Calculated properties

Compound & Theory & Remark & Thermochemical threshold energy at 0 K [eV] \\
\hline
reaction ZrClBr2(g) + e⁻ → ZrBr2⁺(g) + Cl(g) + 2e⁻ & r²SCAN-D4//ωB97X-D3(BJ) & not checked against measurements & 12.36 \\
fragmentation of an isolated RhF2(NH2) molecule into RhF2⁻ and NH2 upon electron attachment & CCSD(T)//ωB97X-D3(BJ) & not checked against measurements; a ground state's spin is unsure & -0.77 \\